Calculated properties

crystal & symmetry & system & theory & single-atom boron binding energy in the host [eV] & excess volume of the cell with one added B atom over the pristine cell [Å³] & Δμ_tot of the cell upon incorporation of a single B atom [μ_B] \\
\hline
LaMg6Ga2 & #123 & B interstitial defect (B(i)) & r²SCAN & -1.25 & 10.2 & 0.00 \\